Al₃Ni [Pnma], rearranged defect that replaces one Al with N by r²SCAN → point-defect relaxation volume from a 192-site supercell calculation -3.6 Å3, d_min(defect–Al) 1.84 Å, Bader charge of the N defect atom -2.53 e
4H-SiC [P63mc], Ge on Si's site next to a vacancy of C, in its lowest form at each charge by r²SCAN (remark: not checked against measurements) → Ω_rel at q = 0 0.8 Å3, rate of change of formation energy with (001) in-plane biaxial tensile strain at charge 0 -1 meV/%, strain derivative of the defect formation energy for uniaxial stress along [100] (tensile strain positive), charge state 0, minimum over defect orientations -54 meV/%, strain sensitivity of the defect formation energy under [100] uniaxial tensile stress, signed maximum over orientations (q = 0) 106 meV/%
monoclinic ZrO2 [P21/c], Nb on Zr's site next to interstitial H, in its lowest form at each charge by r²SCAN (remark: not checked against measurements) → ΔV_rel (q = -1, EF = EV) 1.2 Å3, Ω_rel for q = -1 with EF at the conduction-band minimum 1.1 Å3
GaN, Ge_Ga-Li_Ga associate, lowest-energy structure taken separately for each charge by DD-r2SCAN (remark: not checked against measurements) → ΔV_rel (q = -1, EF = EV) -0.4 Å3, Ω_rel for q = -1 with EF at the conduction-band minimum -6.4 Å3, dE_f/dε_∥ ((001) biaxial strain, tension positive, charge state -1, EF = E_VBM) 29 meV/%, dE_f/dε for uniaxial stress ∥ [100] (ε > 0 in tension, q = -1, EF = E_VBM, min. over orientations) 8 meV/%, max. dE_f/dε over orientations (uniaxial stress ∥ [100], tensile ε > 0, q = -1, EF = E_VBM) 10 meV/%